Compound & Space group & System & Functional & EA (HSE06, most stable surface) [eV] \\
\hline
Ge₄(CO₃)Cl₆·H₂O (001) surface & P2₁/m & - & HSE06, with the vacuum from r²SCAN+rVV10 & 2.81 \\
mercury cadmium selenide (HgCdSe₂) & I4̄2d & (110) face & HSE06, as a correction to r²SCAN+rVV10 & 5.32 \\